Calculated properties

As on Ga's site with added H near the interface of Al2O3 on cation-terminated In0.5Ga0.5As(001), 9.3 Å into the In0.5Ga0.5As from interface 2, the lower cation-terminated (001) face of In0.5Ga0.5As against Al2O3 by DFT-HSE06 (remark: one site in one model; one charge is only metastable; the passivant doesn't stay bonded at the defect; this method missed its lab check) => (+1/0) charge transition level above the VBM of In0.5Ga0.5As 0.71 eV, (+1/-1) charge transition level above the VBM of In0.5Ga0.5As 0.68 eV
an In vacancy near the interface of pseudomorphic In0.5Ga0.5As on InP(001), 2.2 Å into the In0.5Ga0.5As from interface 1, at a site bonded to 4 As by HISS (remark: one site in one model; a metastable level in HSE06; the defect moves or rebonds away from this site; not converged with the cell's size; a broken-symmetry spin state; the same calculation in HSE06 missed its lab check) => (0/-1) charge transition level above the VBM of In0.5Ga0.5As 0.60 eV